DFT results

Task: estimate the GGA-PBEsol result for TiSi3O8 [C2/m] (remark: without LO-TO splitting).
Answer: highest optical phonon frequency at Γ 883 cm-1

Q: What does GGA-PBEsol give for hexagonal BaAlSn [#187]?
A: The elastic constant C13 is 19.93 GPa, the elastic constant C33 is 54.74 GPa, the elastic constant C44 is 31.04 GPa, the ν_H is 0.206, the v_L (polycrystal) is 4.026 km/s and the isotropic aggregate V_S is 2.449 km/s.

Task: estimate the MACE-MPA-0 (machine-learned potential) result for LiAgFeTe2 [C2/m] (at 3 GPa) (remark: not the ground state).
Answer: V/N 24.2 Å³/atom

Q: What does WC give for hexagonal CaMg2 [#194]?
A: The electronic DOS in a window of about ±0.4 eV centered on the Fermi energy is 0.681 states/eV per atom.

Q: What does PET-OMat-S (machine-learned potential) give for Sr2Fe2OS2F2 [I4/mmm] (-1% uniaxial strain along [100])?
A: The energy difference ΔE with respect to the unstrained lattice is 0.632 meV/atom and the uniaxial stress σ (positive in tension) is -1.185 GPa.

Task: estimate the PET-OMAD-S (machine-learned potential) result for HfZrN2 [P4/mmm] (remark: without LO-TO splitting).
Answer: highest optical phonon frequency at Γ 524 cm-1

Q: What does r2SCAN meta-GGA give for Li8PbO6 [R-3] (remark: doubtful: it includes the strain energy of another functional's geometry)?
A: The formation energy is -1.91 eV atom⁻¹.

Q: What does GGA-PBE give for tetragonal CuIr [#123] (remark: without LO-TO splitting)?
A: The highest optical phonon frequency at Γ is 237 cm-1.